a free-standing (001) film of 4 cation layers cut from non-polar orthorhombic (Pbcn) HfO2, indexed on a 4.9 × 5.7 × 5.2 Å cell, bare; one-shot HSE06 on r2SCAN+rVV10 orbitals and geometries (remark: not checked against measurements; the k-mesh can miss a band edge); energy from the valence band maximum to the vacuum level (average of both surfaces): 7.65 eV; electron affinity E_vac − EC (avg. of both sides): 2.49 eV; calculated band gap (counting any surface states): 5.16 eV
free-standing Hf₀.₅Zr₀.₅O₂ slab (parent phase: polar orthorhombic Pca21, orientation: (110), cation layers: 8), polar axis along c, alternating Hf and Zr planes, 3 HF adsorbed per 37 Å² surface cell on each side; r2SCAN+rVV10 (remark: not checked against measurements; sensitive to the arrangement of H; the k-mesh can miss a band edge); energy from the valence band maximum to the vacuum level (average of both surfaces): 7.92 eV; electron affinity E_vac − EC (avg. of both sides): 3.22 eV; calculated band gap (counting any surface states): 4.71 eV
free-standing ZrO₂ slab (parent phase: polar orthorhombic Pca21, orientation: (111), cation layers: 3), polar along c, each face carrying 4 H₂O per 46 Å² surface cell; r2SCAN+rVV10 (remark: not checked against measurements; some molecules are loosely bound and turn easily; sensitive to the arrangement of H; the k-mesh can miss a band edge); ionization potential of the positively poled surface: 5.29 eV; ionisation potential at the negatively polarised face: 5.79 eV; electron affinity (positive polarization face): 1.26 eV; χ (P⁻ surface): 1.76 eV; calculated band gap (counting any surface states): 4.03 eV